First-principles data

C28H18Br4CuF2N2O2 (C2, No. 5) was studied in r²SCAN+rVV10, where its effective mass of holes at 9° to the a-axis equals 18 m0. TlTi2(PO4)3 (R-3c, No. 167) was studied in r2SCAN, where its electron effective mass m* equals 11.00 m0. Ba2AgAu6Si (R-3m, No. 166) was studied in r2SCAN, where its principal EFG component Vzz at the Ba site equals -0.60 ×10²¹ V/m², its Ba quadrupolar asymmetry parameter ηQ equals 0.16, its absolute value of eQV_zz/h at the barium nucleus equals 3.45 MHz, its Ba NQR frequency ν_NQR (highest line) equals 1.73 MHz, its principal EFG component Vzz at the Ag site equals -11.3 ×10²¹ V/m² and its Ag quadrupolar asymmetry parameter ηQ equals 0.01. Within r2SCAN, LaPdSi3 (I4mm, No. 107) is found to have an absolute value of eQV_zz/h at the palladium nucleus of 15.7 MHz and a Pd NQR frequency ν_NQR (highest line) of 4.71 MHz. Within r2SCAN, TiTa3C2As2 (P3m1, No. 156) is found to have an elastic tensor component C11 of 369 GPa, an elastic tensor component C12 of 117 GPa, an elastic tensor component C13 of 154 GPa, an elastic tensor component C33 of 391 GPa, an elastic tensor component C44 of 183 GPa and an elastic tensor component C14 of 3.2 GPa. Within r2SCAN, Pd8InP2 (C2/m, No. 12) is found to have a Pd 4d contribution to N(EF) in states per eV per Pd atom of 0.23, an In 5s contribution to N(EF) in states per eV per In atom of 0.070, an In 5p contribution to N(EF) in states per eV per In atom of 0.35 and a P 3p contribution to N(EF) in states per eV per P atom of 0.38. Bi3InTe4 (I4/mmm, No. 139) was studied in r²SCAN+rVV10, where its real dielectric function ε1(633 nm) equals -13 and its imaginary relative permittivity (2nk) at 633 nm equals 19. Within r2SCAN, BaPdGe2Si (I4mm, No. 107) is found to have a computed bandgap energy of 0.00 eV.